Simulation summary

1. clean Ru(0001), surface Ru atom (bonded to 9 Ru, and to N and C of the adsorbate; 0.1 Å below the adsorbate-free surface's top heavy atom; one of 2 alike) beside intact adsorbed 1,3-dimethylimidazol-2-ylidene, at a coverage of 0.99/nm²: RPBE ΔSCF on r2SCAN+rVV10 geometries (remark: its lab check passed, but had no case like this) Fermi-referenced Ru 3d5/2 XPS binding energy calibrated to a single measured peak 279.95 eV, XPS chemical shift of Ru 3d5/2 from the substrate component -0.04 eV